At the hybrid DFT (HSE06) level, Bi at the Ti position in cubic SrTiO3 (Pm-3m) (remark: this charge state isn't settled) shows a shortest Bi–O bond length, q = +1 of 2.03 Å, a Δr(Bi) from the lattice site, q = +1 of 0.00 Å, a shortest Bi–O bond length, q = -1 of 2.18 Å and a Δr(Bi) from the lattice site, q = -1 of 0.04 Å.